First-principles data

We ran r²SCAN on As substituting for Se in a sheet of ZrSeTe (1 in 12) (remark: doubtful) and found that its substitution energy is 1.44 eV.